polar orthorhombic ZrO2 (space group 29) with cation-site Sc at 6.25% and compensating O vacancies on 1.56% of the O sublattice, (001) film, equibiaxial strain -2%, one SQS realization (Zr30Sc2O63), lowest unconstrained path found for polarization switching in 32 f.u.
functional: r2SCAN+rVV10
volume per cation site (TS): 33.08 Å3
calculated VBM–CBM gap (at the transition state): 3.90 eV

ZrO2:(Lu,Nb) in the polar Pca2₁ phase, on 6.25% and 6.25% of cation sites respectively, zero pressure, single Zr28Lu2Nb2O64 SQS realization, uniform (no nucleation or domain walls) switching through the tetragonal phase
functional: r2SCAN+rVV10
volume per cation site (TS): 34.04 Å3
calculated VBM–CBM gap (at the transition state): 3.71 eV

AlN (wurtzite), La content 16.7% of all cation sites, La in alternate (0001) layers only, Al40La8N48 cell at zero stress, most favorable ferroelectric switching path found without constraints in 48 formula units
functional: r2SCAN+rVV10
volume per cation site (TS): 24.09 Å3
c/a (TS): 1.617
calculated VBM–CBM gap (at the transition state): 2.19 eV

monoclinic ZrO2, space group P21/c, doped with lanthanum (6.25% of cation sites) and containing 1.56% compensating oxygen vacancies, film constrained in plane to the (111) net of the polar phase, biaxially strained by +3%, own lowest-energy orientation, alloy modeled by one Zr30La2O63 SQS
functional: r2SCAN+rVV10
cell volume normalized per cation site: 35.05 Å3
mean biaxial stress (tension positive): 1.1 GPa

polar orthorhombic (Pca21) Hf0.5Zr0.5O2 with Al on 6.25% of the cation sites and compensating vacancies on 1.56% of the O sites, (111) film at +2% biaxial strain, one quasi-random Hf15Zr15Al2O63 cell, uniform polarization reversal with oxygen crossing the cation planes, through Pbcm
functional: r2SCAN+rVV10
volume per cation site (TS): 33.58 Å3
calculated VBM–CBM gap (at the transition state): 3.91 eV

wurtzite ZnO with Li on 25% of the cation sites and Sc on 25% of the cation sites, stress-free, one quasi-random Zn24Li12Sc12O48 cell
functional: r2SCAN+rVV10
cell volume normalized per cation site: 23.19 Å3
lattice parameter ratio c/a: 1.364
average internal structural parameter u: 0.4395

wurtzite GaN with 8.33% Ca and 8.33% Ge on the cation sublattice, σ = 0, Ga40Ca4Ge4N48 SQS (one configuration), homogeneous P reversal, wurtzite → h-BN-like → inverted wurtzite
functional: r2SCAN+rVV10
volume per cation site (TS): 22.71 Å3
c/a (TS): 1.370
calculated VBM–CBM gap (at the transition state): 1.53 eV

La–Ce co-doped polar o-phase Hf0.5Zr0.5O2 (Pca2_1) with La on 12.5% and Ce on 6.25% of cation sites, compensated by vacancies on 3.12% of O sites, unstressed, disorder represented by a single Hf13Zr13La4Ce2O62 quasirandom cell
functional: r2SCAN+rVV10
remark: the polar phase is strongly distorted
cell volume normalized per cation site: 35.27 Å3
mean polar shift of the anions from ideal fluorite positions: 0.182 Å

HfO2 in the centrosymmetric orthorhombic Pbcn structure with scandium substituting for 12.5% of the cations and fluorine for 6.25% of the anions, unstressed, disorder represented by a single Hf28Sc4O60F4 quasirandom cell
functional: r2SCAN+rVV10
cell volume normalized per cation site: 36.46 Å3

polar orthorhombic ZrO2 (space group 29) with cation-site Gd at 6.25% and compensating O vacancies on 1.56% of the O sublattice, cell relaxed to zero stress, single Zr30Gd2O63 SQS, all units switched together through Pbcm, oxygen penetrating the cation planes
functional: r2SCAN+rVV10
remark: 4f levels left out
volume per cation site (TS): 33.57 Å3
calculated VBM–CBM gap (at the transition state): 3.53 eV

ZrO2:(Y,Ta) in the polar Pca2₁ phase, on 6.25% and 6.25% of cation sites respectively, (001) layer biaxially strained by +2%, one Zr28Y2Ta2O64 quasirandom cell, no configurational averaging
functional: r2SCAN+rVV10
cell volume normalized per cation site: 35.00 Å3
mean polar shift of the anions from ideal fluorite positions: 0.258 Å
mean biaxial stress (tension positive): 7.7 GPa

magnesium-doped wurtzite ZnO (16.7% of cation sites), (0001) layer biaxially strained by +1%, one Zn40Mg8O48 quasirandom cell, no configurational averaging
functional: r2SCAN+rVV10
cell volume normalized per cation site: 23.63 Å3
lattice parameter ratio c/a: 1.569
average internal structural parameter u: 0.3868
mean biaxial stress (tension positive): 2.1 GPa

P42/nmc Ge:ZrO2 (12.5% Ge on the cation sublattice, dopants filling adjacent (100) cation planes in sequence, indexed in the polar-phase cell), Zr28Ge4O64 periodic cell, no epitaxial constraint, relaxed lattice
functional: r2SCAN+rVV10
cell volume normalized per cation site: 33.32 Å3

HfO2:(Si,Ti) in the polar Pca2₁ phase, on 3.12% and 3.12% of cation sites respectively, unstressed, disorder represented by a single Hf30SiTiO64 quasirandom cell
functional: r2SCAN+rVV10
cell volume normalized per cation site: 32.94 Å3
mean polar shift of the anions from ideal fluorite positions: 0.252 Å

Gd-doped rocksalt Ga0.75Sc0.25N with 12.5% of the cation sites substituted, unstressed, disorder represented by a single Ga30Sc12Gd6N48 quasirandom cell
functional: r2SCAN+rVV10
cell volume normalized per cation site: 21.95 Å3

polar orthorhombic HfO2 (space group 29) with cation-site Mg at 3.12% and compensating O vacancies on 1.56% of the O sublattice, film constrained in plane to the (111) net of the polar phase, biaxially strained by +2%, own lowest-energy orientation, alloy modeled by one Hf31MgO63 SQS
functional: r2SCAN+rVV10
cell volume normalized per cation site: 33.88 Å3
mean biaxial stress (tension positive): 7.0 GPa